First-principles data

Q: What does detailed balance with unit sticking on r2SCAN+rVV10//rev-vdW-DF2 give for H2O adsorbed on Si/Ti-terminated C54-TiSi2(131) (axes a < b < c) (remark: the same calculation in rev-vdW-DF2 missed its lab check on binding energies)?
A: The common logarithm of the desorption rate coefficient k_des in s⁻¹ at 200 °C is 2.6, the common logarithm of the desorption rate coefficient k_des in s⁻¹ at 300 °C is 4.7 and the common logarithm of the desorption rate coefficient k_des in s⁻¹ at 400 °C is 6.2.

Q: What does detailed balance with unit sticking on optB88-vdW//rev-vdW-DF2 give for CH3NCCH2 adsorbed on Ru(10-11) (remark: the same calculation in rev-vdW-DF2 missed its lab check on binding energies)?
A: The common logarithm of the desorption rate coefficient k_des in s⁻¹ at 200 °C is -16.5, the common logarithm of the desorption rate coefficient k_des in s⁻¹ at 300 °C is -10.4 and the common logarithm of the desorption rate coefficient k_des in s⁻¹ at 400 °C is -6.0.

Task: estimate the detailed balance with unit sticking on r2SCAN+rVV10//rev-vdW-DF2 result for HBr adsorbed on the Mo (111) facet (remark: the same calculation in rev-vdW-DF2 missed its lab check on binding energies).
Answer: common logarithm of the desorption rate coefficient k_des in s⁻¹ at 200 °C 9.5, common logarithm of the desorption rate coefficient k_des in s⁻¹ at 300 °C 10.3 and common logarithm of the desorption rate coefficient k_des in s⁻¹ at 400 °C 10.9

Task: estimate the detailed balance with unit sticking on optB88-vdW//rev-vdW-DF2 result for SiCl3F adsorbed on Si-terminated IrSi(011) (axes b < a < c) (remark: the same calculation in rev-vdW-DF2 missed its lab check on binding energies).
Answer: common logarithm of the desorption rate coefficient k_des in s⁻¹ at 200 °C 11.0, common logarithm of the desorption rate coefficient k_des in s⁻¹ at 300 °C 11.8 and common logarithm of the desorption rate coefficient k_des in s⁻¹ at 400 °C 12.3

Q: What does detailed balance with unit sticking on RPBE//rev-vdW-DF2 give for (CH3)2NNH2 adsorbed on the W (110) facet (remark: the same calculation in rev-vdW-DF2 missed its lab check on binding energies)?
A: The common logarithm of the desorption rate coefficient k_des in s⁻¹ at 200 °C is 11.2, the common logarithm of the desorption rate coefficient k_des in s⁻¹ at 300 °C is 12.3 and the common logarithm of the desorption rate coefficient k_des in s⁻¹ at 400 °C is 13.1.

Task: estimate the detailed balance with unit sticking on r2SCAN+rVV10//rev-vdW-DF2 result for SiI3CH2CHCH2 adsorbed on Ni-terminated δ-Ni2Si(100) (axes b < a < c) (remark: the same calculation in rev-vdW-DF2 missed its lab check on binding energies; some starts fell apart, so it may be short-lived).
Answer: common logarithm of the desorption rate coefficient k_des in s⁻¹ at 200 °C -8.3, common logarithm of the desorption rate coefficient k_des in s⁻¹ at 300 °C -3.5 and common logarithm of the desorption rate coefficient k_des in s⁻¹ at 400 °C -0.1

Task: estimate the detailed balance with unit sticking on RPBE//rev-vdW-DF2 result for adsorbed AlH3 on Al/Ni-terminated NiAl(110) (remark: the same calculation in rev-vdW-DF2 missed its lab check on binding energies).
Answer: common logarithm of the desorption rate coefficient k_des in s⁻¹ at 200 °C 0.1, common logarithm of the desorption rate coefficient k_des in s⁻¹ at 300 °C 2.9 and common logarithm of the desorption rate coefficient k_des in s⁻¹ at 400 °C 4.9

Task: estimate the detailed balance with unit sticking on optB88-vdW//rev-vdW-DF2 result for SiHI3 adsorbate on NiSi2(111), Si-terminated (remark: the same calculation in rev-vdW-DF2 missed its lab check on binding energies).
Answer: common logarithm of the desorption rate coefficient k_des in s⁻¹ at 200 °C 9.2, common logarithm of the desorption rate coefficient k_des in s⁻¹ at 300 °C 10.5 and common logarithm of the desorption rate coefficient k_des in s⁻¹ at 400 °C 11.4